First-principles data

crystal, symmetry, system, method, remark, result
Fe3 Ge2 Mo1 W2, "Pmmm, no. 47", -, rSCAN, doubtful: it includes the strain energy of another functional's geometry, energy of mixing from Mo3Fe3Ge2 and W3Fe3Ge2 in the Pmmm structure 11.28 meV/atom
As1 In4 P2 Sb1, "Pm, no. 6", -, HSE06, -, calculated gap between filled and empty levels 0.086 eV
Al1 In3 N7 Sc3, "Cm, no. 8", "neutral scandium vacancy defect (site 2 of 3), 28-atom supercell, elemental reference states", SevenNet-0 (machine-learned potential), -, formation energy 6.5 eV
Ge7 Sn1, "Amm2, no. 38", "neutral germanium vacancy defect (site 2 of 5), supercell size: 32 atoms", PBEsol, -, mean outward shift of the defect site's first shell of neighbours -0.456 Å; largest shift of a host atom 1.440 Å